Simulation summary

formula; symmetry; method; remark; computed band gap [eV]
NaNiO2; P2/c; DFT-PBEsol; doubtful: the gap is so narrow that the bands may be crossed or inverted; 0.14